{"compound": "SrY2Se4", "space_group": "Pnma, no. 62", "method": "r²SCAN+rVV10", "density-of-states mass of the electrons [mₑ]": 0.61, "density-of-states mass of the holes [mₑ]": 1.18, "electrons' least distance to the next band, among the states near their edge [eV]": 0.22, "electron mass in the lightest direction [mₑ]": 0.30, "electron mass in the heaviest direction [mₑ]": 1.16, "distance from the electrons' edge to the other spin's [eV]": 0.00}
{"compound": "InSbTe3", "space_group": "R3m", "method": "r²SCAN+rVV10", "density-of-states mass of the electrons [mₑ]": 0.47, "density-of-states mass of the holes [mₑ]": 2.95, "electrons' least distance to the next band, among the states near their edge [eV]": 1.16, "electron mass in the lightest direction [mₑ]": 0.17, "electron mass in the heaviest direction [mₑ]": 0.24, "distance from the electrons' edge to the other spin's [eV]": 0.00}
{"compound": "pyrite-type MgTe2", "space_group": "Pa-3", "method": "a calculation of effective masses (r²SCAN on HSE06's structure, without spin-orbit coupling)", "density-of-states mass of the electrons [mₑ]": 0.57, "density-of-states mass of the holes [mₑ]": 3.14, "mean hole mass [mₑ]": 0.58, "electrons' least distance to the next band, among the states near their edge [eV]": 0.82, "electron mass in the lightest direction [mₑ]": 0.64, "electron mass in the heaviest direction [mₑ]": 0.64}
{"compound": "B20 RuGe", "space_group": "P213, no. 198", "method": "r²SCAN, without spin-orbit coupling, at 300 K", "density-of-states mass of the electrons [mₑ]": 18.41, "density-of-states mass of the holes [mₑ]": 5.79}
{"compound": "corundum-type Mg4Nb2O9", "method": "a calculation of effective masses (r²SCAN on HSE06's structure, without spin-orbit coupling)", "density-of-states mass of the electrons [mₑ]": 1.59, "density-of-states mass of the holes [mₑ]": 7.19, "mean hole mass [mₑ]": 3.36, "electrons' least distance to the next band, among the states near their edge [eV]": 0.17, "electron mass in the lightest direction [mₑ]": 1.34, "electron mass in the heaviest direction [mₑ]": 1.94}
{"compound": "cubic perovskite SrSiO3", "method": "DFT (r2SCAN)", "density-of-states mass of the electrons [mₑ]": 0.34, "density-of-states mass of the holes [mₑ]": 4.28, "electrons' least distance to the next band, among the states near their edge [eV]": 2.62, "electron mass in the lightest direction [mₑ]": 0.34, "electron mass in the heaviest direction [mₑ]": 0.34, "distance from the electrons' edge to the other spin's [eV]": 0.00}
{"compound": "o-Zr3N4", "method": "a calculation of effective masses (r²SCAN on HSE06's structure, without spin-orbit coupling)", "density-of-states mass of the electrons [mₑ]": 4.32, "density-of-states mass of the holes [mₑ]": 0.89, "mean hole mass [mₑ]": 0.87, "electrons' least distance to the next band, among the states near their edge [eV]": 0.00, "electron mass in the lightest direction [mₑ]": 0.73, "electron mass in the heaviest direction [mₑ]": 8.87}
{"compound": "In2SnTe", "space_group": "I-42d, no. 122", "method": "r²SCAN, without spin-orbit coupling, at 300 K", "density-of-states mass of the electrons [mₑ]": 0.02, "density-of-states mass of the holes [mₑ]": 1.05}
{"compound": "ReP3", "space_group": "Pnma", "method": "DFT (r2SCAN)", "density-of-states mass of the electrons [mₑ]": 1.06, "density-of-states mass of the holes [mₑ]": 0.58, "electrons' least distance to the next band, among the states near their edge [eV]": 0.08, "electron mass in the lightest direction [mₑ]": 0.33, "electron mass in the heaviest direction [mₑ]": 1.24, "distance from the electrons' edge to the other spin's [eV]": 0.00}
{"compound": "AgMg2InS4", "space_group": "Cm, no. 8", "method": "r²SCAN+rVV10", "density-of-states mass of the electrons [mₑ]": 0.23, "density-of-states mass of the holes [mₑ]": 2.71, "electrons' least distance to the next band, among the states near their edge [eV]": 1.73, "electron mass in the lightest direction [mₑ]": 0.20, "electron mass in the heaviest direction [mₑ]": 0.30, "distance from the electrons' edge to the other spin's [eV]": 0.00}
{"compound": "Bi2Ge2S5", "space_group": "Pnma, no. 62", "method": "r²SCAN+rVV10", "density-of-states mass of the electrons [mₑ]": 0.84, "density-of-states mass of the holes [mₑ]": 1.93, "electrons' least distance to the next band, among the states near their edge [eV]": 0.00, "electron mass in the lightest direction [mₑ]": 0.34, "electron mass in the heaviest direction [mₑ]": 0.82, "distance from the electrons' edge to the other spin's [eV]": 0.00}
{"compound": "Pr2Sn2O7", "space_group": "Fd-3m, no. 227", "method": "DFT (r2SCAN)", "density-of-states mass of the electrons [mₑ]": 0.34, "density-of-states mass of the holes [mₑ]": 4.48, "electrons' least distance to the next band, among the states near their edge [eV]": 1.54, "electron mass in the lightest direction [mₑ]": 0.35, "electron mass in the heaviest direction [mₑ]": 0.35, "distance from the electrons' edge to the other spin's [eV]": 0.00}